Au8Ag3 (space group C2/m) was studied in r²SCAN+SOC, where its D(E) averaged from about 0.4 eV below to about 0.4 eV above EF equals 0.266 states/eV per atom. tetragonal RhV7 (space group I4/mmm, tetragonal) ((001)-plane biaxial strain: -1%) was studied in r2SCAN (remark: doubtful), where its strain energy Es equals 2.740 meV per atom. Within r2SCAN, orthorhombic PbPt6Ta (space group Amm2, orthorhombic) is found to have an atomic volume of 16.5 Å³/atom. A15 V3Si (strained +0.75% in shear between [110] and [001]) was studied in rSCAN, where its D(E) averaged from about 0.2 eV below to about 0.2 eV above EF equals 1.460 states/eV per atom.